DFT results

α-Al2O3 (R-3c), Ga on Al's site next to a vacancy of O, net spin 0 μB at charge 0 and 1 μB at charge -1 by r²SCAN (remark: such values missed their lab check) => emission width at 0 K (hole capture at charge -1) 0.68 eV
beta-Ga2O3 (C2/m), P on O's site, on the O site with 3 Ga neighbours at a mean 1.91 Å, net spin 1 μB at charge +2 and 0 μB at charge +1, in a metastable form at charge +1 by HSE (remark: one charge is never the lowest (negative U); such values missed their lab check) => emission width at 0 K (electron capture at charge +2) 0.51 eV